DFT results

crystal  symmetry  case  theory  softest optical mode frequency at q = 0 (negative if unstable) [cm-1]
SrAuAg  C2/m, #12  -  SevenNet-l3i5 (machine-learned potential)  42.60
Ti4CrS4  I4/m, #87  -  MACE-MPA-0 (machine-learned potential)  109.0
Hf2PdN  Cmcm, #63  -  PBEsol  62.88
Zr2Sn  I4/mmm, #139  -  PET-MAD-S 1.6 (machine-learned potential)  77.37
RhGe2  Fm-3m  -  vdW-DF3-opt2  162.6
C14H10Br4FeS9  P-1, #2  -  rVV10  13.94
InGa6N7  R3m  -  PET-OMAD-S+D3(BJ) (machine-learned potential)  52.84
TiAg2Al  P4/mmm  on the lattice of TiCu2Al  PET-OMat-S (machine-learned potential)  136.5